DFT results

r2SCAN+D3(BJ)-ATM gives Sn2TiWS8 [#12] a calculated electronic band gap of 0.00 eV.
HSE03 predicts that ordered Cs0.5K2.5Bi [#156] has a calculated electronic band gap of 0.28 eV.
HSE06+D3(BJ) gives IrCrTe [#63] a calculated electronic band gap of 0.00 eV.
In the lab, unstrained InP (zinc-blende, F-43m) shows a band gap of 1.29 eV. r2SCAN+D3(BJ) predicts that zinc-blende InP [F-43m] (+1.2% shear strain between [110] and [001]) has a calculated electronic band gap of 0.97 eV.